Computed values

According to PW6B95-D3(BJ)//ωB97X-D3(BJ), the gas-phase protolysis Ir(CH2CHCHCH2)Cp + HCOOH → Ir(CH2CHCHCH2)(HCOO) + CpH (remark: the same calculation in ωB97M-V missed its lab check on transition metals' reaction enthalpies) has an enthalpy of reaction at 298 K of 124.7 kJ mol⁻¹.
At the ωB97M-V//ωB97X-D3(BJ) level, the oxidative addition reaction IrCl(CO)₃ + CH₃OH → IrH(CH₃O)Cl(CO)₃ in the gas phase (remark: this method missed its lab check on transition metals' reaction enthalpies) shows an enthalpy of reaction at 298 K of 48.7 kJ mol⁻¹, a ΔG of reaction at 100 °C and 1 bar of 110.9 kJ mol⁻¹, a ΔG of reaction at 200 °C and 1 bar of 127.7 kJ mol⁻¹, a ΔG of reaction at 300 °C and 1 bar of 144.3 kJ mol⁻¹ and a ΔG of reaction at 400 °C and 1 bar of 160.8 kJ mol⁻¹.
According to PW6B95-D3(BJ)//ωB97X-D3(BJ), the gas-phase proton-transfer reaction Ti(NH₂)Cl₃ + NH₃ → Ti(NH₂)₂Cl₂ + HCl (remark: the same calculation in ωB97M-V missed its lab check on transition metals' reaction enthalpies) has an enthalpy of reaction at 298 K of 69.7 kJ mol⁻¹.
According to r²SCAN-D4//ωB97X-D3(BJ), the gas-phase protolysis MoO2Br2 + CH3CH2OH → MoO2(CH3CH2O)Br + HBr (remark: the same calculation in ωB97M-V missed its lab check on transition metals' reaction enthalpies) has an enthalpy of reaction at 298 K of 1.6 kJ mol⁻¹.
According to ωB97M-V//ωB97X-D3(BJ), the vapor-phase ligand metathesis of WBr₅ with SiH₂Cl₂ giving WBr₄Cl and SiH₂BrCl (remark: not checked against measurements; strong spin-orbit coupling is left out) has an enthalpy of reaction at 298 K of 4.4 kJ mol⁻¹, a ΔG of reaction at 100 °C and 1 bar of 1.2 kJ mol⁻¹, a ΔG of reaction at 200 °C and 1 bar of 0.2 kJ mol⁻¹, a ΔG of reaction at 300 °C and 1 bar of -0.8 kJ mol⁻¹ and a ΔG of reaction at 400 °C and 1 bar of -1.9 kJ mol⁻¹.
At the ωB97M-V//ωB97X-D3(BJ) level, the gas-phase oxidative addition NiCl2 + SiH2Cl2 → NiH(SiHCl2)Cl2 (remark: this method missed its lab check on transition metals' reaction enthalpies; spin-contaminated; a species has a lower, rearranged form; a species is a high-lying singlet, not what would really form) shows an enthalpy of reaction at 298 K of 183.3 kJ mol⁻¹, a ΔG of reaction at 100 °C and 1 bar of 233.9 kJ mol⁻¹, a ΔG of reaction at 200 °C and 1 bar of 248.0 kJ mol⁻¹, a ΔG of reaction at 300 °C and 1 bar of 262.1 kJ mol⁻¹ and a ΔG of reaction at 400 °C and 1 bar of 276.0 kJ mol⁻¹.
According to CCSD(T)//ωB97X-D3(BJ), the gas-phase proton-transfer reaction In(OH)F₂ + H₂O → In(OH)₂F + HF has an enthalpy of reaction at 298 K of 17.4 kJ mol⁻¹.
At the PBE0-D3(BJ)//ωB97X-D3(BJ) level, the vapor-phase ligand metathesis of TaH₂F₃ with BH₃ giving TaH₃F₂ and BH₂F (remark: not checked against measurements) shows an enthalpy of reaction at 298 K of 14.5 kJ mol⁻¹.